Within r2SCAN with half a core hole, an O atom (neighbours Ga at 1.84 Å (which has 4 O), Ga at 1.91 Å (5 O), Ga at 1.98 Å (5 O)) in amorphous Ga-Zn-O with Ga:Zn = 5:1 (non-defective cell, melt-quench realization 5, spectrum broadened by 1 eV, photon energies calibrated using the experimental ZnO peak) (remark: not checked against measurements; a learned potential made the glass) is found to have an O K-edge absorption intensity at the top of peak 1 of 2 (as a cross section) of 1.61 Mb and an O K-edge XANES peak height (absolute cross section, 2nd of 2 peaks) of 0.63 Mb.

An O atom (neighbours Ga at 1.91 Å (which has 5 O), In at 2.06 Å (6 O), In at 2.18 Å (6 O), In at 2.32 Å (6 O); 2.36 Å from the defect) at an O vacancy (charge +2; the missing O was bonded to 3 In and 1 Zn; nearest metals In at 2.3 Å, In at 2.3 Å, Zn at 2.5 Å, In at 2.5 Å and Ga at 3.4 Å) in amorphous In-Ga-Zn oxide (In:Ga:Zn = 3:2:1) (1 eV broadening, energy scale calibrated to ZnO's measured peak) was studied in LAK with a full core hole on r2SCAN geometries (remark: not checked against measurements; a learned potential made the glass; includes a lasting rearrangement of the glass), where its O K-edge absorption intensity at the top of peak 1 of 3 (as a cross section) equals 1.20 Mb, its O K-edge XANES peak height (absolute cross section, 2nd of 3 peaks) equals 0.78 Mb and its σ_peak (O K-edge XAS, peak 3 of 3) equals 0.55 Mb.

Within r2SCAN with a full core hole, an O atom (neighbours Ga at 1.80 Å (which has 4 O), Ga at 1.88 Å (4 O), In at 2.13 Å (5 O); 1.42 Å from the defect) at an O vacancy (charge +2; the missing O was bonded to 1 In and 2 Ga; nearest metals Ga at 1.7 Å, Ga at 1.9 Å, In at 2.2 Å, In at 3.2 Å and Ga at 3.5 Å) in amorphous In-Ga-O with In:Ga = 1:2 (broadened by 1 eV, energy scale aligned to the experimental peak of ZnO) (remark: not checked against measurements; a learned potential made the glass) is found to have an O K-edge absorption intensity at the top of peak 1 of 3 (as a cross section) of 1.27 Mb, an O K-edge XANES peak height (absolute cross section, 2nd of 3 peaks) of 0.69 Mb and a σ_peak (O K-edge XAS, peak 3 of 3) of 0.70 Mb.

An O atom (neighbours Zn at 1.95 Å (which has 4 O), Zn at 2.00 Å (4 O), Zn at 2.04 Å (4 O), Zn at 2.07 Å (4 O)) in amorphous In-Ga-Zn-O (In:Ga:Zn = 1:1:2) (non-defective cell, melt-quench realization 6, spectrum broadened by 1 eV, photon energies calibrated using the experimental ZnO peak) was studied in LAK with a full core hole on r2SCAN geometries (remark: not checked against measurements; a learned potential made the glass), where its O K-edge absorption intensity at the top of peak 1 of 2 (as a cross section) equals 1.02 Mb and its O K-edge XANES peak height (absolute cross section, 2nd of 2 peaks) equals 0.48 Mb.

An O atom (neighbours Ga at 1.85 Å (which has 4 O), Ga at 1.87 Å (4 O), Ga at 1.97 Å (5 O)) (the higher in binding energy of 2 such) in amorphous Ga-Zn oxide (Ga:Zn = 2:1) (defect-free, quenched sample 3, 1 eV broadening, energy scale calibrated to ZnO's measured peak) was studied in r2SCAN with half a core hole (remark: not checked against measurements; a learned potential made the glass), where its O K-edge absorption intensity at the top of peak 1 of 3 (as a cross section) equals 1.28 Mb, its O K-edge XANES peak height (absolute cross section, 2nd of 3 peaks) equals 1.47 Mb and its σ_peak (O K-edge XAS, peak 3 of 3) equals 0.41 Mb.

An O atom (neighbours Ga at 1.74 Å (which has 3 O), Zn at 1.95 Å (4 O), Zn at 2.00 Å (4 O); 3.03 Å from the defect) at an O vacancy (charge +2; the missing O was bonded to 1 In, 1 Ga and 1 Zn; nearest metals Zn at 2.2 Å, Ga at 2.5 Å, In at 2.7 Å, Ga at 3.2 Å and In at 3.4 Å) in amorphous phase of InGaZnO₄ (3 K/ps quench) (broadened by 1 eV, energy scale aligned to the experimental peak of ZnO) was studied in r2SCAN with half a core hole (remark: not checked against measurements; a learned potential made the glass), where its O K-edge absorption intensity at the top of peak 1 of 4 (as a cross section) equals 0.87 Mb, its O K-edge XANES peak height (absolute cross section, 2nd of 4 peaks) equals 0.86 Mb, its σ_peak (O K-edge XAS, peak 3 of 4) equals 1.00 Mb and its O K-edge XAS peak cross-section (peak 4 of 4) equals 0.66 Mb.

Within r2SCAN with a full core hole, an O atom (neighbours Zn at 2.02 Å (which has 4 O), Zn at 2.06 Å (4 O), Zn at 2.07 Å (4 O), Zn at 2.11 Å (4 O), Zn at 2.16 Å (5 O)) in amorphous In-Zn oxide (In:Zn = 1:5) (defect-free, quenched sample 5, 1 eV broadening, energy scale calibrated to ZnO's measured peak) (remark: not checked against measurements; a learned potential made the glass) is found to have an O K-edge absorption intensity at the top of peak 1 of 2 (as a cross section) of 1.36 Mb and an O K-edge XANES peak height (absolute cross section, 2nd of 2 peaks) of 0.40 Mb.

An O atom (neighbours In at 2.05 Å (which has 6 O), In at 2.05 Å (5 O), In at 2.15 Å (6 O)) in In₂O₃ (amorphous) (non-defective cell, melt-quench realization 6, spectrum broadened by 1 eV, photon energies calibrated using the experimental ZnO peak) was studied in LAK with a full core hole on r2SCAN geometries (remark: not checked against measurements; a learned potential made the glass), where its O K-edge absorption intensity at the top of peak 1 of 3 (as a cross section) equals 0.79 Mb, its O K-edge XANES peak height (absolute cross section, 2nd of 3 peaks) equals 0.88 Mb and its σ_peak (O K-edge XAS, peak 3 of 3) equals 0.48 Mb.

An O atom (neighbours Ga at 1.87 Å (which has 4 O), Zn at 1.99 Å (4 O), Zn at 2.05 Å (5 O), Zn at 2.06 Å (4 O)) in amorphous Ga-Zn-O with Ga:Zn = 1:5 (non-defective cell, melt-quench realization 5, spectrum broadened by 1 eV, photon energies calibrated using the experimental ZnO peak) was studied in r2SCAN with half a core hole (remark: not checked against measurements; a learned potential made the glass), where its O K-edge absorption intensity at the top of peak 1 of 3 (as a cross section) equals 1.20 Mb, its O K-edge XANES peak height (absolute cross section, 2nd of 3 peaks) equals 0.61 Mb and its σ_peak (O K-edge XAS, peak 3 of 3) equals 0.43 Mb.

An O atom (neighbours Ga at 1.88 Å (which has 5 O), Ga at 1.92 Å (5 O), Ga at 1.92 Å (5 O)) in amorphous In-Ga-O with In:Ga = 1:5 (non-defective cell, melt-quench realization 7, spectrum broadened by 1 eV, photon energies calibrated using the experimental ZnO peak) was studied in r2SCAN with half a core hole (remark: not checked against measurements; a learned potential made the glass), where its O K-edge absorption intensity at the top of peak 1 of 3 (as a cross section) equals 1.00 Mb, its O K-edge XANES peak height (absolute cross section, 2nd of 3 peaks) equals 1.32 Mb and its σ_peak (O K-edge XAS, peak 3 of 3) equals 0.64 Mb.

Within LAK with a full core hole on r2SCAN geometries, an O atom (neighbours Ga at 1.83 Å (which has 4 O), Ga at 1.83 Å (4 O), Ga at 2.08 Å (5 O)) in amorphous Ga-Zn-O with Ga:Zn = 1:2 (non-defective cell, melt-quench realization 1, spectrum broadened by 1 eV, photon energies calibrated using the experimental ZnO peak) (remark: not checked against measurements; a learned potential made the glass) is found to have an O K-edge absorption intensity at the top of peak 1 of 3 (as a cross section) of 1.15 Mb, an O K-edge XANES peak height (absolute cross section, 2nd of 3 peaks) of 0.68 Mb and a σ_peak (O K-edge XAS, peak 3 of 3) of 0.65 Mb.

Within r2SCAN with a full core hole, an O atom (of a hydroxyl; neighbours Ga at 2.02 Å (which has 6 O), Zn at 2.08 Å (4 O); H at 0.987 Å; 0.99 Å from the defect) at interstitial H (charge +1; as a hydroxyl; nearest metals Zn at 2.3 Å, Ga at 2.5 Å, Ga at 2.6 Å, In at 2.6 Å and In at 2.9 Å) in amorphous In-Ga-Zn oxide (In:Ga:Zn = 2:1:3) (1 eV broadening, energy scale calibrated to ZnO's measured peak) (remark: not checked against measurements; a learned potential made the glass) is found to have an O K-edge absorption intensity at the top of peak 1 of 2 (as a cross section) of 1.48 Mb and an O K-edge XANES peak height (absolute cross section, 2nd of 2 peaks) of 0.92 Mb.